According to DFT (PBEsol), the (100) surface plane of PtNiGeSi [Pmn2₁, No. 31] (film thickness 5.3 Å) has a density of states at the Fermi level of 0.493 states/eV per atom.
At the r2SCAN+D3(BJ) level, a 2D sheet of BiSbSeTe₂ [P2/m, No. 10] (1 ML) shows an ionisation energy of 5.29 eV.
According to r2SCAN meta-GGA, the (11-20) surface plane of TiP-type zirconium monoarsenide (film thickness 3.8 Å) has a vacuum work function of 4.59 eV.
According to optB88-vdW, the (10-10) surface plane of ZrTaN₂ [P-3m1, No. 164] (film thickness 5.2 Å) has a vacuum work function of 4.19 eV.
At the DFT-LDA level, Bi₂Te₂Se [R-3m, No. 166] shows a formation enthalpy of -0.28 eV/atom. In the lab, Bi2Te2Se (R-3m) shows a formation enthalpy of -112 kJ/mol.
At the DFT-LDA level, the (100) surface plane of In₂GaAl₃As₆ [C2/m, No. 12] (film thickness 20.4 Å) shows a D(E) averaged from about 0.2 eV below to about 0.2 eV above EF of 0.353 states/eV per atom.
At the r2SCAN+D3(BJ) level, a 2D sheet of WSSe [P3m1, No. 156] (2-layer) shows a ⟨dNN⟩ of 2.450 Å, a thickness t measured between outermost atomic centres of 9.541 Å and a mean interlayer spacing ⟨d⟩ of 6.256 Å.
At the DFT (PBEsol) level, a substitutional Zr atom in tantalum metal [Im-3m, No. 229] (12.5% Zr-doped) shows a D(E) averaged from about 0.4 eV below to about 0.4 eV above EF of 1.369 states/eV per atom.
At the DFT (PBEsol) level, a (100) film of VO2 (about 9 Å thick, with S for the outermost O) shows a D(E) averaged from about 0.2 eV below to about 0.2 eV above EF of 0.404 states/eV per atom, a spin polarization P close to the Fermi level of 78.20 % and a highest spin moment of any atom of 1.396 μB.
According to WC, a substitutional As impurity at the S site (next to 6 Ge) in a sheet of Sc₂Ge₂S₅ (20% As-doped) has a vacuum work function of 6.55 eV.
At the SevenNet-0 (machine-learned potential) level, a neutral Al vacancy (next to 3 C and 2 O) in Al2CO [P-6m2] (32-atom cell, from the pure elements) shows a defect formation enthalpy ΔHf of 4.68 eV.
At the r2SCAN meta-GGA level, ordered Zr₀.₂Ti₀.₈N [R-3m, No. 166] shows a D(E) averaged from about 0.4 eV below to about 0.4 eV above EF of 0.379 states/eV per atom.